RPBE//r²SCAN+rVV10 gives the reaction Si2H6(g) → SiH3* + SiH3* (dissociative adsorption) at neighbouring atoms of two dimers in one row (bare Si and bare Si) on otherwise H-saturated Si(001)(2×1) (A = 2.36 nm² per surface cell) (remark: not checked against measurements) a pre-reaction adsorption energy, negative when bound of 0.24 eV and a reaction energy with the separated reactants as the zero of energy, to the product of -2.09 eV.
HSE06-D3(BJ)//r²SCAN+rVV10 predicts that the etch step (*O)3SiF + CF3(g) → (*O)2SiF• + *OCF3 (CF3• breaking the Si-O back bond, from the O side) on low-cristobalite SiO₂(101) with 4.9 F per nm² (surface area of 1.63 nm² per cell) (remark: not checked against measurements) has a binding energy of the reactant on the surface before reaction (negative if bound) of -0.15 eV and a reaction energy from the separated reactants to the product, at the best site found of 1.65 eV.